Calculated properties

With HSE06 hybrid DFT, we obtain for Al$_{7}$N$_{2}$P$_{5}$ (No. 119) an optical absorption threshold at 10 per micron of 3.414 eV, a R at 589 nm of 23.83 %, a RI at 589 nm of 2.907, a RI at 193 nm of 2.553 and an extinction coefficient k at 193 nm of 2.992.
With rSCAN, we obtain for NaLiRaSnSe$_{4}$ (No. 82) an optical absorption threshold at 10 per micron of 2.921 eV, a R at 589 nm of 19.34 %, a RI at 589 nm of 2.570, an extinction coefficient k at 589 nm of 0.000, a RI at 193 nm of 2.001 and an extinction coefficient k at 193 nm of 1.683.
With HSE06+D3(BJ), we obtain for As2SSe2 (C2/m) (remark: doubtful) an optical absorption threshold at 10 per micron of 1.551 eV.
Calculations on SnPtS$_{3}$Se (No. 6) with HLE16 yield an optical absorption threshold at 10 per micron of 1.624 eV, a R at 589 nm of 41.50 %, a RI at 589 nm of 4.266, an extinction coefficient k at 589 nm of 1.199, a RI at 193 nm of 2.175 and an extinction coefficient k at 193 nm of 1.479.
Calculations on Cu2B2S3Se (Pc) (+1.5% uniaxial strain along [100]) with r2SCAN meta-GGA yield an optical absorption threshold at 10 per micron of 3.035 eV, a R at 589 nm of 26.87 %, a RI at 589 nm of 3.152, an extinction coefficient k at 589 nm of 0.001, a RI at 193 nm of 2.649 and an extinction coefficient k at 193 nm of 1.175.
Calculations on Sr$_{2}$HfPtO$_{6}$ (No. 225) (2.5 GPa) with r2SCAN meta-GGA yield an optical absorption threshold at 10 per micron of 4.231 eV, a R at 589 nm of 15.91 %, a RI at 589 nm of 2.327, an extinction coefficient k at 589 nm of 0.000, a RI at 193 nm of 2.489 and an extinction coefficient k at 193 nm of 1.224.
With GW (G0W0 from r2SCAN), we obtain for Sc3AsS3 (Cm) an optical absorption threshold at 10 per micron of 3.556 eV, a R at 589 nm of 16.33 %, a RI at 589 nm of 2.356, an extinction coefficient k at 589 nm of 0.000, a RI at 193 nm of 1.869 and an extinction coefficient k at 193 nm of 1.929.
With HSE06 hybrid DFT, we obtain for CdZnPbO$_{4}$ (No. 10) an optical absorption threshold at 10 per micron of 2.836 eV, a R at 589 nm of 17.61 %, a RI at 589 nm of 2.443, an extinction coefficient k at 589 nm of 0.081, a RI at 193 nm of 2.158 and an extinction coefficient k at 193 nm of 0.735.
With r2SCAN meta-GGA, we obtain for RhBiSe (P213) (at 3 GPa) an optical absorption threshold at 10 per micron of 1.075 eV, a R at 589 nm of 53.01 %, a RI at 589 nm of 4.087, an extinction coefficient k at 589 nm of 2.986, a RI at 193 nm of 1.204 and an extinction coefficient k at 193 nm of 1.706.
Calculations on CsMg$_{3}$ZnPAs$_{2}$ (No. 25) (under biaxial strain of -0.5% in the (010) plane) with GAM yield an optical absorption threshold at 10 per micron of 2.250 eV, a R at 589 nm of 32.28 %, a RI at 589 nm of 3.596, an extinction coefficient k at 589 nm of 0.341, a RI at 193 nm of 1.035 and an extinction coefficient k at 193 nm of 1.921.
With GGA-PBEsol, we obtain for Lu2TaNbO8 (P2) an optical absorption threshold at 10 per micron of 4.165 eV, a R at 589 nm of 17.19 %, a RI at 589 nm of 2.417, an extinction coefficient k at 589 nm of 0.000, a RI at 193 nm of 2.479 and an extinction coefficient k at 193 nm of 0.931.
With HSE06 hybrid DFT, we obtain for AlSn$_{2}$TaO$_{6}$ (No. 225) (cell parameters taken from ScSn$_{2}$TaO$_{6}$) an optical absorption threshold at 10 per micron of 3.442 eV, a R at 589 nm of 20.34 %, a RI at 589 nm of 2.643, a RI at 193 nm of 1.891 and an extinction coefficient k at 193 nm of 2.522.
Calculations on BaCuNiF$_{6}$ (No. 5) with HSE06 hybrid DFT yield an optical absorption threshold at 10 per micron of 7.717 eV, a R at 589 nm of 3.305 %, a RI at 589 nm of 1.444, an extinction coefficient k at 589 nm of 0.000, a RI at 193 nm of 1.533 and an extinction coefficient k at 193 nm of 0.004.
When ZnGeP2 (chalcopyrite, I-42d) is measured, the refractive index is 3.1 (mid-infrared). Calculations on ZGP (No. 43) with r2SCAN+rVV10 yield an optical absorption threshold at 10 per micron of 2.349 eV, a R at 589 nm of 36.42 %, a RI at 589 nm of 4.041, an extinction coefficient k at 589 nm of 0.099, a RI at 193 nm of 1.629 and an extinction coefficient k at 193 nm of 2.713.
Calculations on Li2AgF3 (P-3m1) (at 6 GPa) with LAK yield an optical absorption threshold at 10 per micron of 4.511 eV, a R at 589 nm of 6.791 %, a RI at 589 nm of 1.705, an extinction coefficient k at 589 nm of 0.000, a RI at 193 nm of 1.627 and an extinction coefficient k at 193 nm of 0.607.
With GGA-PBEsol, we obtain for SnGaSiN3 (Cc) an optical absorption threshold at 10 per micron of 2.279 eV, a R at 589 nm of 31.47 %, a RI at 589 nm of 3.545, an extinction coefficient k at 589 nm of 0.187, a RI at 193 nm of 2.148 and an extinction coefficient k at 193 nm of 1.521.